Simulation summary

HSE06 hybrid DFT run on LaZrNbN3 (010) (P21/m), 9.9 Å film (remark: doubtful: it includes the strain energy of another functional's geometry) finished: surface energy = 1.9 J/m²
PET-OMat-S (machine-learned potential) run on HfZrAsP (11-20) (P-6m2), 9.2 Å film finished: surface energy = 1.6 J/m²